First-principles data

Formula, Space group, Case, Theory, Density of electronic states g(E) within roughly 0.4 eV on either side of the Fermi level [states/eV per atom]
Bi2MoTi5, I4/mmm, "substitutional hafnium on the titanium site (Hf_Ti) (14-fold site), 1 out of 20", DFT-PBEsol, 0.896
Lu4B3C4, P2/m, "substitutional silicon on the carbon site (Si_C) (site 2 of 2), 1 out of 16", DFT-r2SCAN, 0.190